Computed values

[r2SCAN+rVV10 with independent particles and HSE06's gap, where absorption reaches 1 per μm] Rb2Na2BaP2 in P21/m (remark: by direct transitions alone, 0.16 eV above the indirect gap): photon energy at which the absorption coefficient reaches 1 μm⁻¹ = 1.53 eV
[r²SCAN] AcB6 in Pm-3m: ratio of the two largest principal plasma energies (smaller/larger) = 1
[r2SCAN+rVV10] NaBiMo2O8 in I-4 (remark: without LO-TO splitting): highest-frequency Γ mode without LO–TO splitting = 887 cm⁻¹
[HSE] AlSbO₃ in R3̄: calculated band-gap energy = 3.83 eV
[r2SCAN+D4] β-CuI in P3̄m1: mass density = 5.96 g cm⁻³; vs experiment: CuI (phase not stated): density = 5.67 g/cm³ (cubic crystals)
[a calculation of effective masses (r2SCAN on HSE06's structure, without spin-orbit coupling)] BiBO3 in R-3c: r2SCAN-calculated average m_h* = 0.79 m₀, electron DOS mass = 1.88 m₀, effective electron mass m_n* in the direction of lowest mass = 0.80 m₀, maximum directional electron effective mass = 1.15 m₀, energy of the next band above the CBM at the same k-point, relative to the CBM = 0.74 eV, hole DOS mass = 0.79 m₀
[Boltzmann transport at a constant relaxation time (r2SCAN's bands fitted to HSE06's, with spin-orbit coupling)] KNbN₂ in R3̄m, temperature: 600, bands: hse06, doping: 21: thermopower at 600 K for hole doping of 10²¹ cm⁻³ within the constant scattering time approximation = 94 uV/K, hole transport effective mass at 600 K and a carrier density of 10²¹ cm⁻³ = 0.59 m₀, hole complexity factor at 600 K and p = 10²¹ cm⁻³ = 4.8, power factor S²σ at optimal hole doping at 600 K for a relaxation time of 10 fs = 38.4 μW/(cm K²), doping-optimized p-type power factor along the most favorable axis at 600 K for a 10 fs scattering time = 53.4 μW/(cm K²), ratio of the maximum p-type power factor along the best axis to the worst-axis power factor at the same carrier concentration and 600 K = 4.7
[r²SCAN] Ca₅P₈ in C2/m: volume = 22.5 Å³ per atom